Calculated properties

| Formula | Space group | Functional | Result |
|---|---|---|---|
| SmRhIn | P-62m | r2SCAN meta-GGA | ħω_p 3.39 eV; rms band velocity at the Fermi level 3.83 ×10⁵ m/s; figure of merit ρ$_{0λ}$ 17.8 ×10⁻¹⁶ Ω m²; minimum plasma frequency 2.85 eV; maximum plasma energy ħω_p 4.27 eV; electrical resistivity times electron mean free path (ρ·λ) for transport along the best axis 11.3 ×10⁻¹⁶ Ω m² |
| Pd$_6$AuSn$_2$ | C2/m, monoclinic | r2SCAN meta-GGA | ħω_p 5.93 eV; rms band velocity at the Fermi level 8.07 ×10⁵ m/s; figure of merit ρ$_{0λ}$ 11.6 ×10⁻¹⁶ Ω m²; minimum plasma frequency 4.57 eV; maximum plasma energy ħω_p 6.75 eV; electrical resistivity times electron mean free path (ρ·λ) for transport along the best axis 9.17 ×10⁻¹⁶ Ω m² |
| RhZn$_3$Ga | P2$_1$3, cubic | r2SCAN meta-GGA | ħω_p 4.25 eV; rms band velocity at the Fermi level 6.90 ×10⁵ m/s; figure of merit ρ$_{0λ}$ 20.1 ×10⁻¹⁶ Ω m² |
| Sm$_3$Bi$_7$ | Immm, orthorhombic | r2SCAN+rVV10 | ħω_p 3.04 eV; rms band velocity at the Fermi level 4.50 ×10⁵ m/s; figure of merit ρ$_{0λ}$ 28.1 ×10⁻¹⁶ Ω m²; minimum plasma frequency 2.36 eV; maximum plasma energy ħω_p 3.59 eV; electrical resistivity times electron mean free path (ρ·λ) for transport along the best axis 21.1 ×10⁻¹⁶ Ω m² |
| ZnGa$_2$ | I4/mmm, tetragonal | r2SCAN meta-GGA | ħω_p 11.89 eV; rms band velocity at the Fermi level 16.1 ×10⁵ m/s; figure of merit ρ$_{0λ}$ 5.82 ×10⁻¹⁶ Ω m²; minimum plasma frequency 11.61 eV; maximum plasma energy ħω_p 12.03 eV; electrical resistivity times electron mean free path (ρ·λ) for transport along the best axis 5.81 ×10⁻¹⁶ Ω m² |
| sylvanite AgAuTe$_4$ | - | r2SCAN+rVV10 | ħω_p 0.69 eV; rms band velocity at the Fermi level 3.60 ×10⁵ m/s; figure of merit ρ$_{0λ}$ 397 ×10⁻¹⁶ Ω m²; minimum plasma frequency 0.50 eV; maximum plasma energy ħω_p 0.78 eV; electrical resistivity times electron mean free path (ρ·λ) for transport along the best axis 326 ×10⁻¹⁶ Ω m² |
| ZnIn$_3$ | Pnma, orthorhombic | r2SCAN meta-GGA | ħω_p 7.35 eV; rms band velocity at the Fermi level 11.0 ×10⁵ m/s; figure of merit ρ$_{0λ}$ 10.6 ×10⁻¹⁶ Ω m²; minimum plasma frequency 7.21 eV; maximum plasma energy ħω_p 7.59 eV; electrical resistivity times electron mean free path (ρ·λ) for transport along the best axis 10.1 ×10⁻¹⁶ Ω m² |
| Hf$_6$MnGe$_2$ | P$\bar{6}$2m, hexagonal | r2SCAN meta-GGA | ħω_p 2.58 eV; rms band velocity at the Fermi level 3.11 ×10⁵ m/s; figure of merit ρ$_{0λ}$ 23.8 ×10⁻¹⁶ Ω m²; minimum plasma frequency 1.62 eV; maximum plasma energy ħω_p 3.83 eV; electrical resistivity times electron mean free path (ρ·λ) for transport along the best axis 10.9 ×10⁻¹⁶ Ω m² |